Calculated properties

NH$_{3}$ on C-precovered Mo(321) (9.0 C/nm²), periodic surface cell of 1.11 square nanometres by rev-vdW-DF2 (remark: the surface itself rearranges; the search may have missed a lower arrangement of the layer; may include a further rebuilding of the surface) → shortest bond from adsorbate N to surface Mo 2.25 Å, N-H bond length within the adsorbate 1.02 Å